DFT results

According to DFT (r2SCAN), the (11-20) surface plane of SrCaSi₄ (strontium calcium silicide) (space group P-3m1) (7.8 Å film) has a surface energy of 0.8 J/m2.
At the hybrid DFT (HSE06) level, S_Se in a sheet of MgPSe₃ (1 in 24) shows an electron affinity of 3.5 eV.
At the r2SCAN+rVV10 level, the Nb-V-W compound NbVW₂ (space group F-43m) shows a density of states within about 0.4 eV of the Fermi level of 0.824 states/eV per atom.
At the DFT (r2SCAN) level, TiNbO₄ (titanium niobium oxide) (space group I4₁md) shows a lattice constant a of 6.679 Å, a lattice constant c of 6.002 Å, a density of 5.080 g/cm³, a mean distance to the nearest neighbour of 1.988 Å and a shortest distance between two atoms of 1.984 Å.